r²SCAN+U run on La₃Mo₁₄O₃₀ [P1] finished: distance between the nearest molybdenum and oxygen atoms = 1.85 Å, distance between the nearest lanthanum and oxygen atoms = 2.32 Å